NiAs-type ScTe [P63/mmc], under +1% of biaxial strain in the (0001) plane | DFT (PBE) | electronic density of states near the Fermi level (within about 0.4 eV) 0.804 states/eV per atom
MoN2Nb (11-20) [P-6m2], 5.9 Å film | DFT (PBE) | surface formation energy 1.66 J/m²
ordered K0.75Rb0.25H [Pm-3m] | TPSS | CBM effective mass 0.53 m0
W2SSe3 [P3m1], Br substituting for S, 1 in 4 | PBE+D3(BJ) | ΔE_sub 1.84 eV
ordered Cs0.5Rb0.5AuSe, (010) slab, about 11 Å thick (on the ordered crystal's own axes) | DFT (PBE) | electron affinity χ 2.50 eV
ordered In0.75Ga0.25Te0.25Se0.75 [Cm], freestanding sheet, 1 layer | PBE+D3 (remark: doubtful) | electron affinity χ 4.40 eV
PbCl2-type ThS2 [Pnma], (001) surface, 12.8 Å film | rSCAN | IP 5.43 eV
CHfN2Ti2 (10-10) [P-3m1], 8.0 Å film | DFT (r2SCAN) | average distance from each atom to its closest neighbor 2.034 Å | height difference between the highest and lowest nuclei in the film 6.766 Å | shortest interatomic contact 1.955 Å
Ir3V (100) [I4/mmm], 7.6 Å film | DFT (r2SCAN) | WF 5.02 eV
FeNi (001) [Cccm], 8.7 Å film | DFT (PBE) | net magnetization 1.74 Bohr magnetons per atom
Mg2AsI [P3m1], neutral I vacancy, 36-atom cell, from the pure elements | DFT (PBEsol) | formation energy E_f 3.35 eV
CdO [F-43m], (110) surface, 9.1 Å film | DFT (PBE) | IP 5.68 eV
CdP2Zr [P3m1], substitutional Hf on the Zr site, 1 in 9 | hybrid DFT (HSE06) | computed largest energy gap near the Fermi level 0.379 eV | computed E_LUMO − E_HOMO 0.379 eV
tungsten(VI) sulfide [P4/ncc], freestanding sheet, 1 layer | rev-vdW-DF2 | electron affinity χ 4.86 eV
Ge2SeS, sheet | DFT (r2SCAN) (remark: doubtful: it includes the strain energy of another functional's geometry) | mixing energy relative to isostructural GeSe and GeS sheets 2.600 meV atom⁻¹
C3Ga2InTl3 (10-10) [P-62m], 16.0 Å film | DFT (PBEsol) | surface formation energy 1.06 J/m²